First-principles data

According to PBEsol + Kubo-Greenwood, randomly distributed substitutional Cl on N sites in cubic titanium(III) nitride (Fm-3m) (12% of N sites, equivalent to 5.8 per 100 total lattice sites, no thermal vibrations, isotropic average) (remark: not checked against measurements) has an electrical resistivity in the T → 0 limit of 55.0 μΩ cm and a specific residual resistivity of the defects ρ$_{0}$/c of 9.5 μΩ cm per % of sites.
At the scalar-relativistic r²SCAN level, an isolated Sc⁰–Se⁰ atom pair (lowest-energy state found, μ > 0 for Se(δ+) polarity) shows a dipole moment at R = 0.25 Å of 0.48 D, a dipole moment at R = 0.3 Å of 0.30 D, a dipole moment at R = 0.35 Å of -0.30 D, a dipole moment at R = 0.4 Å of -0.22 D, a dipole moment at R = 0.45 Å of -3.69 D and a dipole moment at R = 0.5 Å of -2.36 D.
At the HSE level, Al$_{Hf}$–V$_{O}$ in monoclinic hafnium zirconate (Pc) (polar orthorhombic phase, Hf and Zr in alternate (001) planes, charge 0, spin 1/2, on the O site with 2 Hf and 2 Zr at a mean 2.19 Å, about C1 symmetry, nucleus: Zr with 6 O at 2.03 to 2.26 Å, 3.52 Å from the atom with the most spin) shows a ∫(ρ↑ − ρ↓) dV over the atom's Voronoi cell of 0.241 electrons, a s-projected spin magnetization within the atom's PAW sphere of 0.019 electrons, a l = 1 component of the spin population in the atom's PAW sphere of 0.007 electrons, a N$_{d}$↑ − N$_{d}$↓ in the atom's PAW sphere of 0.093 electrons and a f-orbital spin population in the atom's PAW sphere of 0.001 electrons.
According to r²SCAN, an In atom (bonded to 4 O; to 5 O without the defect; 2.71 Å from the defect) at an O vacancy (charge 0; the missing O was bonded to 3 In and 1 Ga; nearest metals Ga at 1.6 Å, In at 1.8 Å, In at 2.4 Å, In at 2.7 Å and In at 3.4 Å) in amorphous In-Ga-Zn oxide (In:Ga:Zn = 3:1:1) (remark: not checked against measurements; a learned potential made the glass; with the core hole its sign may differ) has an initial-state indium 1s core-electron binding energy minus its mean value in the film without defects of 0.55 eV and a defect-induced initial-state shift in the In 1s binding energy of the same atom of 0.04 eV.
According to LAK, single missing O atom in a stack of amorphous Al$_{2}$O$_{3}$ between two TiN(001) electrodes with 5.2 further O atoms per nm² (site in the amorphous Al$_{2}$O$_{3}$ film with 4 Al bonds, 9.3 Å from the electrode's outermost plane at interface 2, 8.6×10¹³ cm⁻²) (remark: one site in one model) has a charge state adopted at the electrode's Fermi energy of 2 e and a number of electrons transferred from the defect to the electrode (Bader) of 0.72.
According to HSE06-D3(BJ)//r²SCAN+rVV10, the reaction HfCpCl3 → Hf(C5H5)Cl2* + Cl* (HfCpCl3 = trichloro(cyclopentadienyl)hafnium) on hydroxylated monoclinic ZrO2(-111), with 4.5 bridging OH per nm² (1.33 nm² cell) (remark: not checked against measurements) has a reaction energy before product desorption, relative to the separated reactants of -3.55 eV.
At the r²SCAN+rVV10 level, AlN in the flat-layer P6_3/mmc-type hexagonal structure (planarity imposed), with Mg on 4.17% and Sn on 4.17% of cation sites (zero pressure, one Al$_{44}$Mg$_{2}$Sn$_{2}$N$_{48}$ SQS) (remark: not checked against measurements) shows an energy referenced to the wurtzite polymorph of 223.0 meV per formula unit.
At the PBEsol on HSE06 geometries level, Ge on Al's site in alpha-Al2O3 (R-3c) (charge 0, spin 1/2, about C3 symmetry, nucleus: Al with 6 O at 1.85 to 1.97 Å, 3.59 Å from the atom with the most spin, mean of 3 alike) (remark: this charge is never the stable one) shows a ²⁷Al quadrupolar coupling constant of 2.15 MHz and a ∫(ρ↑ − ρ↓) dV over the atom's Voronoi cell of 0.003 electrons.
At the HSE06 on r²SCAN geometries level, a Ga atom (bonded to 4 O; to 5 O without the defect; 2.42 Å from the defect) at an O vacancy holding two H (charge +2; as one H on metal and a hydroxyl; the missing O was bonded to 1 Ga and 3 Zn; nearest metals Zn at 1.8 Å, Zn at 1.9 Å, Zn at 2.1 Å, Ga at 2.4 Å and In at 3.4 Å) in a-In–Ga–Zn–O with cation ratio In:Ga:Zn = 1:2:1 (remark: such values missed their lab check; a learned potential made the glass) shows a NQCC C_Q for Ga-71 of 28.7 MHz.
At the r²SCAN level, an O atom (neighbours Ga at 1.85 Å (which has 4 O), Zn at 1.89 Å (3 O), Zn at 1.97 Å (4 O); 2.65 Å from the defect) at interstitial H (charge 0; as H on metal; nearest metals Zn at 1.7 Å, Zn at 1.7 Å, Ga at 3.1 Å, Ga at 3.2 Å and Zn at 3.4 Å) in amorphous InGaZnO4 (remark: a learned potential made the glass; the structure isn't a minimum in HSE06; this form is never the stable one in HSE06) shows a s-projected atomic spin population (PAW sphere) of 0.001 electrons and a p contribution to the atom's net spin in its projector augmented-wave (PAW) sphere of 0.078 electrons.
According to ωB97M-V//ωB97X-D3(BJ), electron-impact ion-pair formation from gas-phase SO(OH) giving S(OH)⁺ and O⁻ (remark: not checked against measurements) has a thermochemical threshold at 0 K of 12.91 eV.
At the ωB97M-V/SMD//B3LYP-D4 level, the aqueous cleavage of the Ge-O bond of GeH2(GeH3)-OH (a cluster model of germanium) by HCl (3 further explicit waters, etchant at 1 mol/L, its parts already together, associative path) (remark: this method missed its lab check) shows an electronic energy of the reactant complex relative to the isolated reactants of -43.3 kJ mol⁻¹, an electronic energy change from the isolated reactants to the first TS (germanium–chlorine bond formation and 2 hydrogen transfers) of -24.9 kJ mol⁻¹, an E$_{elec}$ rel. to isolated reactants (INT, adduct) of -58.5 kJ mol⁻¹ and an E$_{el}$(product complex) − E$_{el}$(separated reactants) of -58.6 kJ mol⁻¹.
At the HISS level, an O vacancy with added H and F near the interface of amorphous HfO2 on amorphous InGaZn4O7 (0.6 Å into the amorphous InGaZn4O7 from interface 1) (remark: one site in one model; shallow levels aren't counted) shows a charge state stable throughout the band gap of amorphous InGaZn$_{4}$O$_{7}$ of 2 e.
According to r²SCAN, an O atom (bonded to 2 In and 2 Zn; 2.87 Å from the defect) at an O vacancy (charge +2; the missing O was bonded to 2 In and 2 Zn; nearest metals Zn at 2.3 Å, In at 2.5 Å, Zn at 2.6 Å, In at 3.1 Å and In at 3.3 Å) in a-In–Ga–Zn–O with cation ratio In:Ga:Zn = 4:2:3 (remark: such values missed their lab check; a learned potential made the glass) has a C_Q(¹⁷O) of 4.00 MHz and a quadrupolar asymmetry of 0.70.
At the r²SCAN with HSE06 band edges level, Na on Ga's site in CuAu-ordered GaAlAs2 (P-4m2) (an ordered alloy) shows a highest stable charge state of 0.00 e and a lowest stable net charge of -2 e.
According to rev-vdW-DF2, the reaction cyclo[CH(O)CH2CHCHCHCH]* → cyclo[CCH2CH(O)CHCHCH]* + H* on Mo(110) (remark: not checked against measurements) has a reaction energy at infinite separation of the adsorbed species of -0.39 eV.
According to RPBE//rev-vdW-DF2, the elementary step CH$_{3}$NC(CH$_{3}$)(O)NCH$_{3}$* + * → CH$_{3}$NC(CH$_{3}$)O* + CH$_{3}$N* on Ni(111) (remark: not checked against measurements) has a reaction energy at infinite separation of the adsorbed species of -2.15 eV.
At the ωB97M-V//ωB97X-D3(BJ) level, gaseous Cu(OH) (name: hydroxocopper) shows an O 2p weight in the hole orbital created by vertical ionization of 71 %, a Cu 3d weight in the hole orbital created by vertical ionization of 27 % and a hole-orbital RMS radius (vertical ionisation) of 1.2 Å.
At the scalar-relativistic r²SCAN level, an isolated Al⁰–Ar⁰ atom pair (lowest state identified, atoms colliding head-on, vs. initial relative kinetic energy) (remark: not checked against measurements) shows a minimum interatomic separation R$_{min}$ in a collision at 1000 eV of 0.420 Å and a minimum interatomic separation R$_{min}$ in a collision at 3000 eV of 0.2545 Å.
According to GGA-PBEsol, cubic gallium monoarsenide (F-43m) (hydrostatic tensile loading) has a hydrostatic stress σ$_{h}$ (tension positive) at 0.8% average linear strain of 1.56 GPa, a hydrostatic stress σ$_{h}$ (tension positive) at 2% average linear strain of 3.57 GPa, a hydrostatic stress σ$_{h}$ (tension positive) at 4% average linear strain of 6.16 GPa, a hydrostatic stress σ$_{h}$ (tension positive) at 6% average linear strain of 7.97 GPa, a hydrostatic stress σ$_{h}$ (tension positive) at 8% average linear strain of 9.23 GPa and a hydrostatic stress σ$_{h}$ (tension positive) at 10% average linear strain of 10.0 GPa.
According to HSE06+rVV10 on r²SCAN+rVV10 geometries, Y/1H-MoSe$_{2}$ monolayer with one upper-face Se monovacancy (one Y atom, no substrate) (remark: not checked against measurements) has a crossing barrier from the upper face to the lower face, with the landed adatom as initial state of 4.63 eV and a penetration barrier from below, relative to the landing site of 1.66 eV.
According to RPBE//rev-vdW-DF2, the surface reaction CH$_{3}$CH$_{2}$CH$_{2}$CH$_{3}$_ads → CH$_{3}$CH$_{2}$CH$_{2}$CH$_{2}$_ads + H_ads on NiSi(111), Ni/Si termination (remark: the reactant is unbound in this method, so this means little) has an E$_{a}$ from the adsorbed reactant of 1.49 eV.
At the rev-vdW-DF2 level, the reaction IrF6* + H* → IrF5* + HF* on Al/Ir-terminated IrAl(110) (remark: this method puts whole depositions too far uphill; the surface itself rearranges) shows a reaction energy at infinite separation of the adsorbed species of -1.11 eV.
According to B3LYP-D4/C-PCM with no outer waters, the dication [Zn(NH$_{3}$)(H$_{2}$O)$_{5}$]²⁺ in water (S = 0 state in an octahedral environment) has a harmonic frequency of the highest-energy normal mode of 3829 cm^-1.
According to ωB97M-V/SMD//B3LYP-D4, the aqueous cleavage of the Ti-N bond of Ti(OOH)(OH)2-NHTi(OH)3 (a cluster model of titanium nitride in peroxide) by H2O2 (keeping its O-O bond) (3 additional explicit water molecules, 1 M etchant, alternative to the lowest pathway found, incoming group binds to the metal first) (remark: this method missed its lab check; the metal has fewer neighbors than in many solids, so may react far more easily than its film; the metal may hold too few waters; ωB97M-V's barriers on metals are below measured ones; forms with a further bridge, which can be much lower, were left out) has an effective activation Gibbs energy at 25 °C (maximum rise above the lowest preceding minimum, reactants included) of 55.1 kJ mol⁻¹.
According to LDA on r²SCAN+rVV10 geometries, a Pca2_1 HfO$_{2}$ (100) slab in vacuum (6 cation layers) (polar axis: c, adsorbed NH$_{3}$: 1 per face, cell area: 25 Å²) (remark: not checked against measurements) has an E$_{surf}$ (mean of both faces, relative to the crystal and free NH3 at 0 K) of 0.8 J m-2, an energy measured from the monoclinic (P21/c) bulk and a reservoir of free NH$_{3}$ at 0 K of 260.3 meV per cation, a relative energy of the parent bulk polymorph, referenced to bulk monoclinic P21/c of 48.6 meV per cation and an average adsorption energy E$_{ads}$ per NH$_{3}$ molecule, referenced to the clean slab (negative if favourable) of -1.745 eV.
According to HSE, Sn$_{Si}$–V$_{O}$ in α-quartz silicon(IV) oxide (P3$_{2}$21) (charge +1, spin 1/2, about C1 symmetry, nucleus: Si with 4 O at 1.60 to 1.62 Å, 3.31 Å from the atom with the most spin) (remark: this charge is never the stable one; the isotropic part lacks core polarization) has a ²⁹Si principal hyperfine coupling constant (smallest in magnitude) of -20.8 MHz, a ²⁹Si hyperfine parameter A$_{2}$ (principal values ordered by magnitude) of -20.9 MHz and a ²⁹Si HF tensor principal value A$_{ii}$ (largest in magnitude) of -27.1 MHz.
According to harmonic transition-state theory on rev-vdW-DF2, surface decomposition of AlHCl2* to AlCl2* + H* on the Al termination of Al3Ta(110) (remark: this method missed its lab check on barriers) has a log10 of the forward rate coefficient in s⁻¹ at 200 °C of 6.5, a log10 of the forward rate coefficient in s⁻¹ at 300 °C of 7.9, a log10 of the forward rate coefficient in s⁻¹ at 400 °C of 8.8 and a log10 of the probability of reaction per surface impingement from the gas at 300 °C of 0.0.
At the ωB97M-V/SMD//B3LYP-D4 with no outer waters level, [SbCl$_{3}$(H$_{2}$O)] dissolved in water (disphenoidal, singlet) shows an IAO-derived charge on the antimony atom of 1.30 e, a ⟨q$_{IAO}$⟩ of the Cl ligands of -0.47 e, an IAO charge on the water ligand of 0.10 e and a max q$_{IAO}$(H) of 0.428 e.
According to a collision-limit estimate on ωB97M-V//PBE0-D3(BJ) with Lindemann falloff, the gas-phase reaction HN(CH3)2 → CH3NHCH2 + H (remark: not checked against measurements) has a lg(k$_{upper}$ / s⁻¹) at 300 °C, 100 Pa of N$_{2}$ of -17.4.
At the r²SCAN on PBEsol geometries level, antisite disorder in NbSi2 (P6222) (long-range order parameter 0.50, where 1 is ordered and 0 random) (remark: the lattice partly rebuilt itself on relaxing; not fully relaxed) shows a density of states at the Fermi level of 0.37 states/(eV atom) and a per-atom energy increase over the pristine crystal of 0.377 eV per atom.
According to ωB97M-V//PBE0-D3(BJ), the gas-phase reaction ScCl3(PMe3) → ScCl3 + PMe3 (remark: not checked against measurements) has a bond dissociation enthalpy at 298 K of 147.6 kJ mol⁻¹, a ΔG (298 K, 1 bar) of 101 kJ mol⁻¹, a ΔG (500 K, 1 bar) of 67 kJ mol⁻¹ and a ΔG (700 K, 1 bar) of 33 kJ mol⁻¹.